[DFT-PBE] Ba₂Te₃ (110) surface (I4₁md), 4.7 Å film: surface energy = 0.24 J/m²
[HSE06@PBE] GaIn₃P₃Sb (R3m), neutral antimony antisite on the gallium site, 32-atom cell: computed widest gap near the Fermi level = 0.925 eV, computed gap between filled and empty levels = 0.925 eV
[DFT-PBE] orthorhombic NiSi (001) surface (Pnma), 13.7 Å film (remark: doubtful: it includes the strain energy of another functional's geometry): surface energy = 1.89 J/m²
[DFT-PBEsol] AlCo₂Pt (110) surface (Pmmm), 4.3 Å film: magnetic moment = 0.83 μB per atom
[vdW-DF-cx] GeO₄Ti (010) surface (Cmmm), 16.1 Å film: electron affinity = 6.67 eV
[DFT (LDA)] MoS₄Ti (Cm): volume = 16.9 Å³ per atom
[DFT-PBEsol] delta-WN (P-6m2): density of states at the Fermi level = 0.506 states/eV per atom, mean Fermi velocity = 7.104 10⁵ m/s
[DFT-r2SCAN] B₄HfMg (Pmmm), lithium substitutional on magnesium, 1 in 4: lattice constant a = 3.112 Å, lattice constant b = 3.475 Å, lattice constant c = 5.341 Å, mean distance from the doped site to its 12 nearest neighbours = 2.488 Å, change in volume per atom = -0.731 %
[DFT-PBEsol] Rb2SiBrI5 (I4mm), (100) surface, 11.8 Å film: electron affinity = 5.21 eV
[DFT-PBE] BaSrAl7Ga (Cm): formation energy = -0.27 eV per atom
[HSE06@PBE] O₆Ta₂Zn (C2): computed smallest direct gap = 6.026 eV; vs experimental value: O6Ta2Zn (Pbcn): band gap = 4.36 eV
[DFT-PBE] ferroelectric LiNbO₃ (remark: doubtful: it includes the strain energy of another functional's geometry): formation energy = -2.62 eV per atom; vs experimental value: formation enthalpy = -1338 kJ/mol
[DFT-PBE] WC-type NNb (P6̄m2): lattice constant a = 2.960 Å, lattice constant c = 2.881 Å, density = 8.119 g/cm³, mean distance to the nearest neighbour = 2.235 Å, shortest distance between two atoms = 2.235 Å; vs experimental value: a = 2.95 Å (WC type, Nb-rich limit of homogeneity range); NNb (NaCl type, Fm-3m): density = 8.4 g/cm³
[DFT-PBE] Ge₃Sn (112̄0) surface (R3m), 4.2 Å film, hydrogen-capped: ionization energy = 4.89 eV
[HSE06@PBE] Al₂H₂O₃S, neutral oxygen vacancy (site 3 of 3) in a sheet, 32-atom cell (remark: doubtful): electron affinity = 0.81 eV
[PBE+U] Sr2HfTiO6 (Fm-3m) (remark: doubtful: the cell and its end members may not have kept one structure): energy of mixing from SrTiO3 and SrHfO3 in the Pm-3m structure = 1.524 meV/atom
[DFT-PBEsol] MoSe₂, iron substitutional on molybdenum in a sheet, under +0.5% of biaxial strain in its plane, 1 in 12: work function = 4.57 eV
[LAK] diamond cubic Si (Fd-3m), (111) surface, 6.3 Å film, hydrogen-capped: electron affinity = 3.19 eV
[MACE-MPA-0 (machine-learned potential)] TiW (100) surface (Cmmm), 7.8 Å film: surface energy = 2.47 J/m²
[PET-OMAD-S (machine-learned potential)] CNb₂Sb MAX phase (112̄0) surface, 8.3 Å film: surface energy = 2.02 J/m²
[DFT-PBEsol] W3MoO12 (P4), neutral O vacancy (site 4 of 6), 32-atom cell: largest shift of a host atom = 0.510 Å
[PBE+D3(BJ)] SnTe₂Zn (R3m), sheet, 2 layers: cleavage energy = 0.44 J/m²
[PBE+D2] Cl₄Cr₂O₄TiV, sheet (remark: doubtful): work function = 4.85 eV
[HSE06@PBE] BaF₆Ge (R3̄m): computed smallest direct gap = 7.894 eV
[DFT-PBEsol] B₂NP (R3m): lattice constant a = 2.893 Å, lattice constant c = 14.42 Å, density = 3.174 g/cm³, mean distance to the nearest neighbour = 1.683 Å, shortest distance between two atoms = 1.573 Å
[DFT-PBEsol] Ti2CN (R-3m), neutral Ti vacancy (next to 3 C and 3 N), 32-atom cell: mean outward shift of the defect site's first shell of neighbours = 0.062 Å, largest shift of a host atom = 0.100 Å
[HSE06@PBE] Ga2AlP2As (P3m1), (11-20) surface, 3.9 Å film: ionization energy = 6.08 eV
[PET-MAD-S 1.6 (machine-learned potential)] GaRhTh (P6̄2m): formation energy = -0.98 eV per atom
[BLYP] AsGa₂InP₂ (100) surface (Imm2), 8.1 Å film (remark: doubtful: it includes the strain energy of another functional's geometry): surface energy = 0.46 J/m²
[PBE+D3] lonsdaleite (C) (P63/mmc), N substituting for C, 1 in 48: computed widest gap near the Fermi level = 2.998 eV, computed gap between filled and empty levels = 0.000 eV; vs experimental value: undoped C (diamond, Fd-3m): band gap = 5.5 eV (300 K)
[DFT (LDA)] PdSi₂Ti (010) surface (P2₁/m), 3.5 Å film (remark: doubtful: it includes the strain energy of another functional's geometry): surface energy = 1.77 J/m²
[PBE+D3(BJ)] AsGa₆P₃Sb₂ (P1), neutral antimony vacancy, 48-atom cell, from the pure elements (remark: doubtful: it includes the strain energy of another functional's geometry): formation energy = 1.83 eV